Calculated properties

crystal	space group	functional	remark	bulk modulus K [GPa]
rhombohedral intermetallic Ti2W5	R-3m	DFT (r2SCAN)	-	248
V3Zn4	P21/m	DFT (r2SCAN)	-	115
monoclinic Fe6Zn2CN	C2/m	DFT (r2SCAN)	-	164
monoclinic intermetallic RhPd3Sn4	Pm	DFT (r2SCAN)	-	119
monoclinic Cu2HgSnSe2S2	C2	DFT (r2SCAN)	-	65
LaPd6In	P4/mmm	DFT (r2SCAN)	-	134
hexagonal intermetallic Pd2HfGa	P63/mmc	DFT (r2SCAN)	-	168
Ba4CaCu2O6(CO3)	Amm2	DFT (r2SCAN)	Its Cu is formally divalent, but has no moment here. Opposed spins weren't tried, and may lie lower and have a far wider gap, so this state and its values may be false	82
orthorhombic CaY4S6 (calcium yttrium sulfide)	Cmcm	DFT (r2SCAN)	-	74
thiospinel CuIr2S4	Fd-3m	DFT (r2SCAN)	-	125
hexagonal Mg3PdIn3Ge2 (magnesium palladium indium germanide)	P-62m	DFT (r2SCAN)	-	67
tetragonal Sr4GaSb4 (strontium gallium antimonide)	P42/nmc	r2SCAN+rVV10	-	38
monoclinic HfZr5C4 (hafnium zirconium carbide)	C2/m	DFT (r2SCAN)	-	164
LaIrP	I41md	DFT (r2SCAN)	-	138
monoclinic intermetallic Ca2Ir2GaAl3	Cm	DFT (r2SCAN)	-	63
orthorhombic BaSr2IrO5 (barium strontium iridium oxide)	Immm	DFT (r2SCAN)	-	123
tetragonal intermetallic WPt9Al2	P4/mmm	DFT (r2SCAN)	-	255
tetragonal intermetallic LaTaNbRu2	I-4m2	DFT (r2SCAN)	-	142
ZrV2Al4	I4/mmm	DFT (r2SCAN)	-	122
trigonal Zn2SnF6 (zinc tin fluoride)	P-31m	DFT (r2SCAN)	-	77
orthorhombic Ca3SnH2 (calcium tin hydride)	Cmcm	DFT (r2SCAN)	-	38
C9H14ClNO4	P-1	r2SCAN+rVV10	-	12
Ag2Mn3V3O12	C2/c	r2SCAN+U	-	105
hexagonal intermetallic Ca2La3Bi3	P63/mcm	r2SCAN+rVV10	-	47